MoN4Nb3 [No. 25], antimony-on-niobium substitution (Sb_Nb) (site 3 of 3), 8.33% Sb by r²SCAN -> DOS within ~0.4 eV of EF 0.270 states/eV per atom